First-principles data

With hybrid DFT (HSE06), we obtain for interstitial N (N_i) diffusion in ZrO2 (zirconia) (space group P21/c) (monoclinic, triply negative) (remark: The forms with the most distant displaced atom had only the larger supercell's lighter search, so a lower path is likelier than usual) a [0 0 1] migration barrier of 1.21 eV.